vdW-DF-cx gives Nb2NiAl3 (space group P63/mmc) a density of states N(E) averaged over approximately E_F ± 0.4 eV of 0.495 states/eV per atom.
PBEsol gives ZrWFe₂ (space group #123) a net magnetic moment μ of 0.44 μ_B/atom.